Simulation summary

The reaction Ru(tmm)(CO)3 → Ru(tmm)(CO)2* + CO (Ru(tmm)(CO)3 = tricarbonyl(trimethylenemethane)ruthenium) at a full inhibitor layer of methanesulfonic acid (bound by MeSO3H + OH* → CH3SO3* + H2O; 0.7 per nm²) on methylated amorphous SiO2 (a model of SiOCH), with 2.8 Si-CH3 and 1.4 OH per nm² (1.45 nm² cell) was studied in r2SCAN+rVV10 (remark: one patch of a glass that a learned potential made; the slab may have a lower form), where its d(Ru–O) of the reacting pair at the TS equals 2.83 Å and its d(Ru–C) of the reacting pair at the TS equals 2.88 Å.
Within r2SCAN+rVV10, the reaction [C2H3O2]* + Ru(tmm)(CO)3 → [C2H3O2]Ru(tmm)(CO)2* + CO (Ru(tmm)(CO)3 = tricarbonyl(trimethylenemethane)ruthenium) at a full inhibitor layer of acetic acid (bound by AcOH + OH* → C2H3O2* + H2O; 4.1 per nm²) on amorphous TiO<sub>2</sub> film surface with an areal OH density of 4.1/nm² (1.46 nm² cell) (remark: an unconfirmed saddle; one patch of a glass that a learned potential made) is found to have a d(Ru–O) of the reacting pair at the TS of 2.67 Å and a d(Ru–C) of the reacting pair at the TS of 2.71 Å.
The reaction RuO4 → RuO3* + O* at a full inhibitor layer of bis(dimethylamino)dimethylsilane (bound by SiMe2(NMe2)2 → SiC6H17N2* + ½ H2; 1.9 per nm²), less one molecule per cell, on bare Ru(0001) (1.57 nm² cell) was studied in r2SCAN+rVV10 (remark: an unconfirmed saddle), where its transition-state Ru-O distance of the reacting pairs, shorter of the two equals 2.05 Å and its longer reacting Ru-O distance at the transition state equals 2.30 Å.
Within r2SCAN+rVV10, the reaction [C5H13O2Si]* + Ru(tmm)(CO)3 → [C5H13O2Si]Ru(tmm)(CO)2* + CO (Ru(tmm)(CO)3 = tricarbonyl(trimethylenemethane)ruthenium) at a full inhibitor layer of trimethoxy(propyl)silane (bound by Si(nPr)(OMe)3 + H* → SiC5H13O2* + CH4O; 1.6 per nm²) on amorphous Ta<sub>2</sub>O<sub>5</sub> film surface with an areal OH density of 4.7/nm² (1.27 nm² cell) (remark: an unconfirmed saddle; one patch of a glass that a learned potential made; the slab has a lower form) is found to have a d(Ru–O) of the reacting pair at the TS of 2.78 Å and a d(Ru–C) of the reacting pair at the TS of 2.84 Å.
The reaction [C5H9O2]* + Ru(tmm)(CO)3 → [C5H9O2]Ru(tmm)(CO)2* + CO (Ru(tmm)(CO)3 = tricarbonyl(trimethylenemethane)ruthenium) at a full inhibitor layer of pivalic acid (bound by tBuCOOH + NH2* → C5H9O2* + NH3; 3.4 per nm²), less one molecule per cell, on amorphous Si<sub>3</sub>N<sub>4</sub> surface with 4.3 NH<sub>2</sub> nm⁻² and 4.3 NH nm⁻² (1.16 nm² cell) was studied in r2SCAN+rVV10 (remark: one patch of a glass that a learned potential made; the slab has a lower form), where its d(Ru–O) of the reacting pair at the TS equals 2.70 Å and its d(Ru–C) of the reacting pair at the TS equals 2.90 Å.